Q: What does r2SCAN+rVV10 give for Th₂ZrH₆ (I4/mmm)?
A: The cell volume per atom is 11.9 A^3/atom.

Task: estimate the DFT-r2SCAN result for B2 LaMg (Pm-3m) (no spin).
Answer: mass density 4.30 g/cm3, E_coh 2.95 eV atom⁻¹ and density of states at the Fermi level 1.06 per eV per atom

Q: What does DFT-r2SCAN give for Rb₂KAgF₆ (I4/m)?
A: The mass density is 3.89 g/cm3, the formation energy ΔEcp relative to the most competing phases is -29 meV/atom and the E_coh is 3.39 eV atom⁻¹.

Q: What does DFT-r2SCAN give for ScUO₄ (R3̄m)?
A: The largest atomic magnetic moment is 0.82 Bohr magnetons and the μ0M is 0.00 T.